Formula; Case; Method; Remark; Result
missing O atom with N added, near the boundary of amorphous Al2O3 on amorphous InGaZn4O7; at a depth of 0.2 Å in amorphous Al2O3 from interface 1; r²SCAN; "one site in one model; a metastable level in HSE06; the glass itself may hold the carrier; the same calculation in HSE06 missed its lab check"; "thermodynamic charge-state transition energy (+1/0) measured from the valence band top of amorphous InGaZn4O7 0.16 eV; thermodynamic charge-state transition energy (0/-1) measured from the valence band top of amorphous InGaZn4O7 0.52 eV"
a Zn vacancy near the interface of amorphous HfO2 on amorphous InGaZn4O7; 2.2 Å into the amorphous InGaZn4O7 from interface 1; HSE06; "one site in one model; a metastable level; the defect moves or rebonds away from this site; includes a wider rearrangement of the stack; this method missed its lab check"; "thermodynamic charge-state transition energy (+2/+1) measured from the valence band top of amorphous InGaZn4O7 1.36 eV; thermodynamic charge-state transition energy (+1/0) measured from the valence band top of amorphous InGaZn4O7 1.32 eV; thermodynamic charge-state transition energy (0/-2) measured from the valence band top of amorphous InGaZn4O7 1.30 eV"